formula  case  theory  remark  result
low-density non-crystalline InGaZnO4 (mass density 5.24 g/cm³)  O atom (bonded to 1 In and 2 Ga; to 2 In and 2 Ga without the defect; 1.68 Å from the defect) at an O vacancy (charge +2; the missing O was bonded to 1 In and 2 Ga; nearest metals Ga at 2.0 Å, In at 2.6 Å, Zn at 2.8 Å, Ga at 2.8 Å and Ga at 3.2 Å)  DFT-r2SCAN  such values missed their lab check; a learned potential made the glass; includes a lasting rearrangement of the glass  NQCC C_Q for ¹⁷O 5.48 MHz; asymmetry ηQ of the quadrupole coupling tensor 0.49
non-crystalline In-Zn oxide of metal composition In:Zn = 1:3  O atom (bonded to 1 In and 3 Zn; 3.03 Å from the defect) at an O vacancy with one H 3.2 Å away (charge -1; as H on metal; the missing O was bonded to 4 Zn; the metals nearest to the vacant site are Zn at 1.5 Å, Zn at 1.6 Å, Zn at 2.0 Å, Zn at 2.7 Å and Zn at 3.2 Å)  HSE06 on r2SCAN geometries  such values missed their lab check; a learned potential made the glass; it may ionize in a larger cell; metals trap two of the electrons, and in HSE06 such forms are almost never as stable as charge +1  NQCC C_Q for ¹⁷O -2.55 MHz